Calculated properties

At the HISS level, a neutral V_{Sr} center (site 1 of 2) in Sr₆SeTe₅ (C2/m, no. 12) (36-atom cell) (remark: doubtful) shows a net spin moment of the cell of 2 μB. According to DFT (PBEsol), Cu₃NiTe₂Se₂ (Cmm2, no. 35) has a calculated band gap of 0.00 eV. According to SevenNet-0 (machine-learned potential), Pb substituting for Mo in beta-MoGe2 (I4/mmm) (1 in 9) has a substitution energy of 2.93 eV. According to r2SCAN meta-GGA, Sr₂CeAu₆Ge₆ (Fmmm, no. 69) has a volume of 21.0 Å³/atom.